According to HSE06+D3, Na₂PdSe₂ (Cmc2₁) has a total magnetic moment per atom of 0.00 μ_B/atom.
According to r2SCAN, NaSr₂O (Cmme) has a total magnetic moment per atom of 0.00 μ_B/atom.
According to HSE06, olivine-type CaYGaO₄ (Pnma) has a calculated energy gap of 5.37 eV.
At the r2SCAN+rVV10 level, hafnium trisulphide (HfS₃) (P2₁/m) shows a mean atomic volume of 20.4 Å³/atom.
At the r2SCAN level, La₄Bi₂O (I4/mmm) shows a G of 29 GPa and a Young's modulus E of 76 GPa.
According to HSE06, Sc₄GeN₃ (P6₃/mmc) has a calculated energy gap of 0.00 eV.
According to r2SCAN, copper tantalum sulfide (Cu₃TaS₄) (I4̄2m) has a total magnetic moment per atom of 0.00 μ_B/atom.
At the r2SCAN level, Mg2FeNb2O8 (C2/c) shows a G of 63 GPa and a Young's modulus E of 167 GPa.